First-principles data

Formula; Space group; System; Functional; Remark; Result
diamond-cubic germanium; Fd-3m; sulfur-gallium pair (SGe–GaGe), at the measured lattice, charge 0, spin 1/2, about C3v symmetry; DD-PBE0 on HSE06 geometries; "the cell is far too small for this state; sensitive to the k-mesh"; "net spin on all the Ga atoms 0.01 electrons; net spin on all the Ge atoms 0.94 electrons; net spin on all the S atoms 0.05 electrons"
β-gallium sesquioxide; C2/m; zinc-sulfur pair (ZnGa–SO), charge 0, spin 1/2, on the Ga site with 4 O at a mean 1.84 Å and the O site with 3 Ga at a mean 1.91 Å, about Cs symmetry; hybrid DFT (HSE06); this charge is never the stable one; "net spin on all the Ga atoms 0.00 electrons; net spin on all the O atoms 0.25 electrons; net spin on all the S atoms 0.73 electrons; net spin on all the Zn atoms 0.02 electrons"
indium gallium zinc oxide; P2/m; tungsten-on-indium substitution (WIn), Ga and Zn ordered in rows, charge +2, spin 1/2, on the In site with 6 O at a mean 2.19 Å, about Ci symmetry; hybrid DFT (HSE06); sensitive to the k-mesh; "net spin on all the Ga atoms 0.01 electrons; net spin on all the In atoms 0.03 electrons; net spin on all the O atoms 0.19 electrons; net spin on all the W atoms 0.76 electrons; net spin on all the Zn atoms 0.00 electrons"
α-gallium mononitride; -; zinc-magnesium pair (ZnGa–MgGa), charge 0, spin 1, about Cs symmetry; PBEsol on HSE06 geometries; "probably depends on the cell's size; not a gapped ground state in this method"; "net spin on all the Ga atoms 0.01 electrons; net spin on all the Mg atoms 0.01 electrons; net spin on all the N atoms 1.92 electrons; net spin on all the Zn atoms 0.06 electrons"
rutile (titanium(IV) oxide); -; gallium-gallium pair (GaTi–GaTi), charge -1, spin 1/2, about C2 symmetry; r2SCAN on HSE06 geometries; this charge is never the stable one; "net spin on all the Ga atoms -0.01 electrons; net spin on all the O atoms 1.07 electrons; net spin on all the Ti atoms -0.06 electrons"
hafnium zirconate; Pc; hydrogen-gallium pair (H_i–Ga_Hf), polar orthorhombic phase, Hf and Zr in alternate (001) planes, charge -1, spin 1/2, about C1 symmetry; DD-PBE0 on HSE06 geometries; this charge is never the stable one; "net spin on all the Ga atoms 0.31 electrons; net spin on all the H atoms 0.23 electrons; net spin on all the Hf atoms 0.03 electrons; net spin on all the O atoms 0.39 electrons; net spin on all the Zr atoms 0.05 electrons"
bixbyite diindium trioxide; Ia-3; magnesium-gallium pair (MgIn–GaIn), charge 0, spin 1/2, on the In site with 6 O at a mean 2.18 Å and the In site with 6 O at a mean 2.19 Å, about C1 symmetry; DD-PBE0 on HSE06 geometries; a lower, rearranged state exists; "net spin on all the Ga atoms -0.01 electrons; net spin on all the In atoms -0.01 electrons; net spin on all the Mg atoms -0.01 electrons; net spin on all the O atoms 1.03 electrons"